Simulation summary

Nb<sub>4</sub>Ru<sub>5</sub>Co(110) surface (C2/m) (11.9 Å thick film) was studied in r2SCAN, where its E<sub>vac</sub> − E<sub>F</sub> equals 4.12 eV.